Calculated properties

Crystal  Theory  Remark  log10 of the desorption rate constant in s⁻¹ at 200 °C  log10 of the desorption rate constant in s⁻¹ at 300 °C  log10 of the desorption rate constant in s⁻¹ at 400 °C
CO* on the Si-terminated hexagonal MoSi2(10-11) surface  detailed balance with unit sticking on r2SCAN+rVV10//rev-vdW-DF2  the same calculation in rev-vdW-DF2 missed its lab check on binding energies  1.2  3.7  5.4
CH2CCHCCH on the (111) surface of molybdenum  detailed balance with unit sticking on RPBE//rev-vdW-DF2  the same calculation in rev-vdW-DF2 missed its lab check on binding energies  -19.3  -12.4  -7.6
CO2 on the (10-11) surface of ruthenium  detailed balance with unit sticking on rev-vdW-DF2  this method missed its lab check on binding energies  7.4  9.0  10.1